r2SCAN meta-GGA predicts that an O atom (bonded to 1 In, 1 Ga and 1 Zn; 3.19 Å from the defect) at an O vacancy holding two H (charge +2; as one H on metal and a hydroxyl; the missing O was bonded to 1 In, 1 Ga and 2 Zn; nearest metals Zn at 1.9 Å, Zn at 2.0 Å, Ga at 2.2 Å, In at 2.4 Å and Ga at 3.5 Å) in In-Ga-Zn oxide (amorphous, 1:4:1 metal atomic ratio) (remark: not checked against measurements; a learned potential made the glass; the structure isn't a minimum in HSE06; without the cell's charged background, about 0.2 eV higher per unit of positive charge; with the core hole its sign may differ) has an initial-state O 1s core-level binding energy shift relative to the O average in the defect-free film of -0.27 eV and an O 1s binding energy shift without final-state effects, relative to the same atom in the absence of the defect of 0.16 eV. r2SCAN meta-GGA predicts that an O atom (bonded to 2 In and 1 Ga; 3.64 Å from the defect) at interstitial H (charge +1; as a hydroxyl; nearest metals Ga at 2.5 Å, In at 2.6 Å, In at 2.9 Å, Ga at 3.1 Å and Ga at 3.2 Å) in amorphous In-Ga mixed oxide with a molar In-to-Ga ratio of 1:1 (remark: not checked against measurements; a learned potential made the glass; without the cell's charged background, about 0.2 eV higher per unit of positive charge; with the core hole its sign may differ) has an initial-state O 1s core-level binding energy shift relative to the O average in the defect-free film of 0.22 eV and an O 1s binding energy shift without final-state effects, relative to the same atom in the absence of the defect of 0.01 eV. r2SCAN meta-GGA gives an O atom (bonded to 1 In, 1 Ga and 2 Zn; 2.79 Å from the defect) at an O vacancy holding one H (charge -1; as H on metal; the missing O was bonded to 3 In and 1 Ga; nearest metals Ga at 1.6 Å, In at 1.8 Å, In at 2.3 Å, In at 2.7 Å and In at 3.4 Å) in In-Ga-Zn oxide (amorphous, 3:1:1 metal atomic ratio) (remark: not checked against measurements; a learned potential made the glass; metals trap two of the electrons, and in HSE06 such forms are almost never as stable as charge +1; without the cell's charged background, about 0.2 eV higher per unit of positive charge; with the core hole its sign may differ) an initial-state O 1s core-level binding energy shift relative to the O average in the defect-free film of -0.19 eV and an O 1s binding energy shift without final-state effects, relative to the same atom in the absence of the defect of -0.18 eV. r2SCAN meta-GGA predicts that an O atom (bonded to 3 In and 1 Zn; to 3 In without the defect; 2.83 Å from the defect) at an O vacancy holding one H (charge -1; as H on metal; the missing O was bonded to 2 In and 2 Zn; nearest metals Zn at 1.9 Å, In at 1.9 Å, Zn at 2.4 Å, In at 2.6 Å and Zn at 3.0 Å) in amorphous In-Zn oxide (In:Zn = 1:2) (remark: not checked against measurements; a learned potential made the glass; it may ionize in a larger cell; metals trap two of the electrons, and in HSE06 such forms are almost never as stable as charge +1; without the cell's charged background, about 0.2 eV higher per unit of positive charge; with the core hole its sign may differ) has an initial-state O 1s core-level binding energy shift relative to the O average in the defect-free film of -0.25 eV and an O 1s binding energy shift without final-state effects, relative to the same atom in the absence of the defect of -0.10 eV. r2SCAN meta-GGA predicts that an O atom (bonded to 1 Ga and 2 Zn; 2.90 Å from the defect) at an O vacancy (charge 0; the missing O was bonded to 2 Ga and 1 Zn; nearest metals Ga at 1.3 Å, Ga at 1.5 Å, Zn at 2.6 Å, Zn at 3.1 Å and Zn at 3.1 Å) in amorphous Ga-Zn oxide (Ga:Zn = 1:5) (remark: not checked against measurements; a learned potential made the glass; with the core hole its sign may differ) has an initial-state O 1s core-level binding energy shift relative to the O average in the defect-free film of -0.33 eV and an O 1s binding energy shift without final-state effects, relative to the same atom in the absence of the defect of -0.22 eV. r2SCAN meta-GGA predicts that an O atom (bonded to 4 Zn; 3.49 Å from the defect) at an O vacancy (charge +2; the missing O was bonded to 1 In and 2 Zn; nearest metals Zn at 2.0 Å, In at 2.1 Å, Zn at 2.4 Å, Zn at 3.4 Å and Zn at 3.4 Å) in amorphous In-Zn mixed oxide with a molar In-to-Zn ratio of 1:1 (remark: not checked against measurements; a learned potential made the glass; includes a lasting rearrangement of the glass; without the cell's charged background, about 0.2 eV higher per unit of positive charge; with the core hole its sign may differ) has an initial-state O 1s core-level binding energy shift relative to the O average in the defect-free film of 0.23 eV and an O 1s binding energy shift without final-state effects, relative to the same atom in the absence of the defect of 0.18 eV. r2SCAN meta-GGA predicts that an O atom (bonded to 2 Ga and 1 Zn; 2.31 Å from the defect) at interstitial H (charge +1; as a hydroxyl; nearest metals Ga at 2.3 Å, Zn at 2.6 Å, Zn at 2.6 Å, Ga at 3.1 Å and Zn at 3.1 Å) in amorphous Ga-Zn oxide (Ga:Zn = 2:1) (remark: not checked against measurements; a learned potential made the glass; without the cell's charged background, about 0.2 eV higher per unit of positive charge; with the core hole its sign may differ) has an initial-state O 1s core-level binding energy shift relative to the O average in the defect-free film of -0.03 eV and an O 1s binding energy shift without final-state effects, relative to the same atom in the absence of the defect of 0.01 eV. r2SCAN meta-GGA gives an O atom (bonded to 1 In and 3 Zn; 2.83 Å from the defect) at interstitial H (charge -1; as H on metal; nearest metals Zn at 1.7 Å, Zn at 1.7 Å, Zn at 2.9 Å, Zn at 3.1 Å and Zn at 3.2 Å) in amorphous In-Zn mixed oxide with a molar In-to-Zn ratio of 1:5 (remark: not checked against measurements; a learned potential made the glass; usually not the lowest form at this charge; without the cell's charged background, about 0.2 eV higher per unit of positive charge; with the core hole its sign may differ) an initial-state O 1s core-level binding energy shift relative to the O average in the defect-free film of -0.20 eV and an O 1s binding energy shift without final-state effects, relative to the same atom in the absence of the defect of -0.09 eV. r2SCAN meta-GGA gives an O atom (bonded to 4 Ga; 2.78 Å from the defect) at an O vacancy holding one H (charge +1; as H on metal; the missing O was bonded to 3 Ga; nearest metals Ga at 1.7 Å, Ga at 2.3 Å, Ga at 2.5 Å, Ga at 2.9 Å and Ga at 3.3 Å) in amorphous Ga-Zn oxide (Ga:Zn = 5:1) (remark: not checked against measurements; a learned potential made the glass; without the cell's charged background, about 0.2 eV higher per unit of positive charge; with the core hole its sign may differ) an initial-state O 1s core-level binding energy shift relative to the O average in the defect-free film of 0.18 eV and an O 1s binding energy shift without final-state effects, relative to the same atom in the absence of the defect of 0.23 eV. r2SCAN meta-GGA gives an O atom (bonded to 2 In, 1 Ga and 1 Zn; 3.28 Å from the defect) at an O vacancy (charge 0; the missing O was bonded to 2 In and 2 Zn; nearest metals In at 1.6 Å, In at 1.9 Å, Zn at 2.3 Å, Zn at 2.7 Å and Zn at 2.9 Å) in In-Ga-Zn oxide (amorphous, 5:1:6 metal atomic ratio) (remark: not checked against measurements; a learned potential made the glass; with the core hole its sign may differ) an initial-state O 1s core-level binding energy shift relative to the O average in the defect-free film of -0.06 eV and an O 1s binding energy shift without final-state effects, relative to the same atom in the absence of the defect of -0.17 eV. r2SCAN meta-GGA predicts that an O atom (bonded to 4 In; 2.49 Å from the defect) at an O vacancy (charge +2; the missing O was bonded to 3 In; nearest metals In at 2.2 Å, In at 2.4 Å, In at 2.6 Å, In at 3.0 Å and In at 3.4 Å) in amorphous In2O3 (remark: not checked against measurements; a learned potential made the glass; without the cell's charged background, about 0.2 eV higher per unit of positive charge; with the core hole its sign may differ) has an initial-state O 1s core-level binding energy shift relative to the O average in the defect-free film of 0.11 eV and an O 1s binding energy shift without final-state effects, relative to the same atom in the absence of the defect of 0.16 eV. r2SCAN meta-GGA gives an O atom (bonded to 3 Ga; 2.40 Å from the defect) at an O vacancy holding two H (charge 0; as two H on metals; the missing O was bonded to 3 Ga; nearest metals Ga at 1.6 Å, Ga at 2.0 Å, Ga at 2.1 Å, Ga at 3.0 Å and Ga at 3.6 Å) in non-crystalline Ga2O3 (remark: not checked against measurements; a learned potential made the glass; with the core hole its sign may differ) an initial-state O 1s core-level binding energy shift relative to the O average in the defect-free film of 0.10 eV and an O 1s binding energy shift without final-state effects, relative to the same atom in the absence of the defect of -0.26 eV. r2SCAN meta-GGA predicts that an O atom (bonded to 2 In and 2 Ga; 3.30 Å from the defect) at interstitial H (charge +1; as a hydroxyl; nearest metals Ga at 2.5 Å, In at 2.6 Å, In at 2.9 Å, In at 3.0 Å and In at 3.1 Å) in amorphous In-Ga mixed oxide with a molar In-to-Ga ratio of 3:1 (remark: not checked against measurements; a learned potential made the glass; without the cell's charged background, about 0.2 eV higher per unit of positive charge; with the core hole its sign may differ) has an initial-state O 1s core-level binding energy shift relative to the O average in the defect-free film of 0.61 eV and an O 1s binding energy shift without final-state effects, relative to the same atom in the absence of the defect of 0.36 eV. r2SCAN meta-GGA gives an O atom (bonded to 2 Ga and 2 Zn; to 1 Ga and 2 Zn without the defect; 2.67 Å from the defect) at interstitial H (charge -1; as a hydroxyl; nearest metals Zn at 2.3 Å, Zn at 2.4 Å, Zn at 2.6 Å, Zn at 2.7 Å and Ga at 3.0 Å) in amorphous Ga-Zn oxide (Ga:Zn = 1:2) (remark: not checked against measurements; a learned potential made the glass; metals trap two of the electrons, and in HSE06 such forms are almost never as stable as charge +1; includes a lasting rearrangement of the glass; without the cell's charged background, about 0.2 eV higher per unit of positive charge; with the core hole its sign may differ) an initial-state O 1s core-level binding energy shift relative to the O average in the defect-free film of 0.09 eV and an O 1s binding energy shift without final-state effects, relative to the same atom in the absence of the defect of 0.49 eV. r2SCAN meta-GGA gives an O atom (of a hydroxyl; neighbours Zn at 1.94 Å (which has 4 O), Zn at 2.05 Å (6 O); H at 0.975 Å; 0.97 Å from the defect) at interstitial H (charge -1; as a hydroxyl; nearest metals Zn at 2.2 Å, Zn at 2.5 Å, Ga at 2.7 Å, Ga at 2.8 Å and Ga at 3.0 Å) in amorphous Ga-Zn mixed oxide with a molar Ga-to-Zn ratio of 1:1 (remark: not checked against measurements; a learned potential made the glass; metals trap two of the electrons; without the cell's charged background, about 0.2 eV higher per unit of positive charge; with the core hole its sign may differ) an initial-state O 1s core-level binding energy shift relative to the O average in the defect-free film of 0.03 eV and an O 1s binding energy shift without final-state effects, relative to the same atom in the absence of the defect of -0.16 eV. r2SCAN meta-GGA gives an O atom (bonded to 2 In and 1 Zn; to 3 In and 1 Zn without the defect; 2.88 Å from the defect) at an O vacancy holding one H (charge +1; as H on metal; the missing O was bonded to 3 In; nearest metals In at 1.7 Å, In at 2.0 Å, In at 3.3 Å, Zn at 3.5 Å and In at 3.6 Å) in amorphous In-Zn mixed oxide with a molar In-to-Zn ratio of 2:1 (remark: not checked against measurements; a learned potential made the glass; includes a lasting rearrangement of the glass; without the cell's charged background, about 0.2 eV higher per unit of positive charge; with the core hole its sign may differ) an initial-state O 1s core-level binding energy shift relative to the O average in the defect-free film of -0.03 eV and an O 1s binding energy shift without final-state effects, relative to the same atom in the absence of the defect of -0.23 eV.